PBEsol ΔSCF on r2SCAN+rVV10 geometries gives a surface Ru atom (bonded to 6 Al and 4 Ru, and to 2 C and Ru of the adsorbate; 0.3 Å above the adsorbate-free surface's top heavy atom; one of 2 alike) beside intact adsorbed (2,4-dimethylpentadienyl)(ethylcyclopentadienyl)ruthenium on bare, unpassivated (110) RuAl (coverage 1.00 per nm²) (remark: its lab check passed, but had no case like this; partly dissociated, with a bond stretched by over 18%) a Ru 3d5/2 chemical shift referenced to the substrate's own Ru 3d5/2 line of 0.53 eV.